Crystal  System  Method  Shortest bond from adsorbate Si to surface Ta [Å]
Si2H6 adsorbed on bare Ta(110)  coverage 0.81 per nm², reacted: split into Si2H2 (on Ta) and 4 × H (on Ta), 4 Si-H bonds opened  RPBE  2.56